ordered RhPSe0.75S0.25 (space group R3) by HSE06 => D_calc 7.050 g/cm³, mean nearest-neighbour distance 2.278 Å, a-axis lattice constant 8.105 Å, c 9.993 Å, mean separation ⟨d⟩ between selenium and its 4 closest neighbors 2.420 Å, mean separation ⟨d⟩ between sulfur and its 4 closest neighbors 2.375 Å
orthorhombic germanium monoselenide, Re at the Ge position (Re(Ge)), 1 in 16 by LDA => net μ_spin per cell 1 μB, largest atomic spin magnetic moment 0.617 μB
intermetallic CrZn6 (space group I4/mmm) by PBEsol => DOS near EF (about ±0.4 eV) 0.460 states/eV per atom, largest atomic spin magnetic moment 1.429 μB
intermetallic Co5Cu2(11-20) surface (space group R-3m), 6.2 Å film by BEEF-vdW => DOS near EF (about ±0.2 eV) 1.004 states/eV per atom, spin polarization around the Fermi energy -70.25 %, largest atomic spin magnetic moment 1.854 μB
intermetallic Ir3Al4 (space group R-3m) by r2SCAN+rVV10+SOC => cell volume per atom 15 Å³ per atom
In5GaAs4Sb2 (space group Pmm2), neutral In vacancy (site 4 of 5), 24-atom cell, from the pure elements by r2SCAN => E_f 2.8 eV
In2MnNiO6 (space group P21/c), (010) surface, 5.3 Å film by PBEsol => surface energy per unit area 1.3 J m-2
Cu4In4Se7S (space group Imm2) by WC (remark: doubtful: it includes the strain energy of another functional's geometry) => mixing enthalpy with respect to P-4m2 CuInS2 and P-4m2 CuInSe2 2.345 meV atom⁻¹
InGaTe3 (indium gallium telluride) (space group P1), neutral In monovacancy (V(In)), 30-atom cell by HSE06 => computed largest gap near EF 1.379 eV, computed HOMO-LUMO gap 0.000 eV
CrNi3Te4 (chromium nickel telluride) (space group P-43m), neutral Cr monovacancy (V(Cr)), 32-atom cell by PBEsol => avg. 1NN radial relaxation around the defect (+ outward, − inward) -0.084 Å, largest host-atom relaxation distance 0.370 Å
Ga2AlTe4 (gallium aluminum telluride) (space group I-42m) by PBEsol => DOS near EF (about ±0.4 eV) 0.385 states/eV per atom, Γ-point frequency of the computational cell's topmost phonon branch 304.3 1/cm
ordered Mg0.2Cd0.8Se0.4Te0.6(11-20) surface (space group R3m), 8.9 Å film by SCAN => ionization potential (IP) 5.8 eV
W2S2SeTe (space group Cm), sheet, 2 layers by rev-vdW-DF2 (remark: doubtful) => EA 5.2 eV
intermetallic La3Al2 (space group P4/mbm) by r2SCAN => heat of formation -0.3 eV/atom
Ti3MoRh (space group Cmcm), (001) surface, 6.6 Å film by HSE06 => computed band gap 0.0 eV
ScAsSe (space group Pnma) by PET-OMAD-S (machine-learned potential) => bulk modulus 87 GPa
intermetallic MgAu8Ga2 (space group P-1), neutral Ga self-interstitial (Ga(i)), 33-atom cell by r2SCAN => largest host-atom relaxation distance 1.079 Å
cadmium hafnate (space group R-3) by HSE06 => heat of formation -2.7 eV/atom
intermetallic Mo2Ru3Co3 (space group P-6m2) by r2SCAN => a-axis lattice constant 5.304 Å, c 4.178 Å
BaAgSF(1 0 0) surface (space group P4/nmm), 12.6 Å film by HSE06 => EA 2.1 eV
intermetallic TiAgIn (space group C2/m) by PBEsol => magnetic moment 0.1 μB/atom
Au3Cu (space group Pm-3m), Ni substituting for Au, 1 in 24 by HSE06 (remark: doubtful: it includes the strain energy of another functional's geometry) => ΔE_sub 0.4 eV
Ga4NPAs2 (space group I-42m), Pb at the Ga position (Pb(Ga)), 1 in 16 by TASK => computed largest gap near EF 0.426 eV, computed HOMO-LUMO gap 0.000 eV
K2NaGaI4 (space group P2/m), Se substituting for I (next to 2 Ga, 3 K and 1 Na), 12.5% Se by r2SCAN => a-axis lattice constant 8.251 Å, b 4.771 Å, c 8.280 Å, mean dopant–neighbour distance over the 6 closest atoms 3.177 Å, volume change per atom -3.277 %
ordered Hf1.75Ti0.25Ir (space group Cm), far pair by r2SCAN => shortest Ti–Ti distance 4.807 Å
CsLiPbSe2 (space group C2/m), (100) surface, 7.6 Å film by r2SCAN+rVV10 => ionization potential (IP) 4.4 eV
intermetallic Ru3FeGa2 (space group P4/mmm) by r2SCAN+rVV10 => DOS near EF (about ±0.4 eV) 0.767 states/eV per atom, largest atomic spin magnetic moment 3.014 μB
hP6-tungsten diboride by r2SCAN => computed band gap 0.0 eV
ordered Zr2Al0.75In0.25 (space group Imm2) by r2SCAN => heat of formation -0.4 eV/atom
Hf6C3N2O (space group P-1), neutral N monovacancy (V(N)), 36-atom cell by r2SCAN => avg. 1NN radial relaxation around the defect (+ outward, − inward) 0.055 Å, largest host-atom relaxation distance 0.074 Å
UIrSi3 (uranium iridium silicide) (space group I4mm), (1 0 0) surface plane, 6.2 Å film by MS0 => DOS near EF (about ±0.2 eV) 0.718 states/eV per atom, spin polarization around the Fermi energy 37.19 %, largest atomic spin magnetic moment 2.504 μB
Cu3AgZn2Si2S8 (space group P1) by r2SCAN => CBM effective mass 0.25 m_e